Simulation summary

Task: estimate the HSE06-D3(BJ)//r²SCAN+rVV10 with a CCSD(T) cluster correction result for the reaction O-Sn(NMe2)3* + H → O-Sn(NMe2)2* + HNMe2 (ligand's removal by a hydrogen atom; following O-H* + Sn(NMe2)4 → O-Sn(NMe2)3* + HNMe2; the grafted Sn is bonded to one O of the surface) on OH-terminated α-cristobalite SiO2(101), 4.9 single SiOH/nm² (1.63 nm² surface cell) (remark: not checked against measurements; a barrierless path may exist; a lower path may exist; the surface has already gained unpaired spins).
Answer: Ea from the adsorbed state 0.83 eV and energetic span δE, max(Ej − Ei) with state j after state i, desorption included 0.93 eV

Q: What does r²SCAN+rVV10 give for the reaction NH3(g) → NH2* + H* (dissociative adsorption) at the two atoms of one dimer (bare Ge and bare Ge) on clean Si(001)-2×1 (2.36 nm² cell) (remark: this method missed its lab check on barriers; the adsorbed state is at another site)?
A: The Ea from the adsorbed state is 1.69 eV.

Task: estimate the r²SCAN+rVV10 result for the ligand transfer F* + SiBr4 → Br* + SiFBr3, which hands Br to a top Hf atom (originally bonded to 5 F and 1 O) on amorphous-phase HfO2, θ(F) = 6.7 nm⁻² (1.19 nm² surface cell) (remark: this method missed its lab check on barriers; a higher saddle may lie on the way; one patch of a glass that a learned potential made; the barrier may be largely the molecule's release from another site; the surface is metastable, as it has a lower form).
Answer: Ea from the adsorbed state 0.84 eV, ETS relative to the separated reactants 0.05 eV, reverse activation barrier relative to the adsorbed products 0.94 eV and highest overall barrier between any state and a later state, with the desorption step counted 0.84 eV

Task: estimate the HSE06-D3(BJ)//r²SCAN+rVV10 with a ωB97M-V cluster correction result for the reaction Cl* + H* → HCl(g) (recombinative desorption) at the two atoms of one dimer (Si-Cl and Si-H) on otherwise hydrogen-terminated silicon (001)-(2×1) with one carbon atom in the nearest equivalent top site not bonded to the reaction site (2.36 nm² surface cell) (remark: r2SCAN+rVV10 missed its lab check on barriers; the saddle may be that of another motion).
Answer: barrier height 2.84 eV, Ea,rev (from adsorbed products) 0.00 eV and energetic span δE, max(Ej − Ei) with state j after state i, desorption included 3.10 eV